Formula & Case & Theory & Remark & Mean abs(C_Q) of ¹⁷O over 31 sites [MHz] & min abs(C_Q) of ¹⁷O over 31 sites [MHz] & Highest absolute value of C_Q(¹⁷O) across 31 sites [MHz] & 1σ scatter of absolute ¹⁷O C_Q values over 31 sites [MHz] & Site-averaged magnitude of C_Q for ¹⁷O coordinated to 1 Ga and 1 Zn (5 sites) [MHz] & Size of the quadrupole coupling C_Q of ¹⁷O (mean over the 4 sites where it's bonded to 2 In) [MHz] \\
\hline
amorphous InGaZnO4 of low density (5.24 g/cm³) & hydroxyl's O at interstitial H (charge +1) & HSE06 on r2SCAN geometries & such values missed their lab check; a learned potential made the glass; some sites aren't minima in HSE06; some sites include a lasting rearrangement of the glass & 6.36 & 5.05 & 7.75 & 0.74 & 6.99 & 6.71 \\